With r²SCAN on HSE06 geometries, we obtain for Al on Ga's site next to interstitial N in wurtzite GaN (P63mc) (charge 0, spin 1/2, about C1 symmetry, nucleus: Ga with 4 N at 1.91 to 1.95 Å, 2.49 Å from the atom with the most spin) a C_Q(⁶⁹Ga) of 30.7 MHz and a net spin within the atom's Voronoi cell of 0.031 electrons.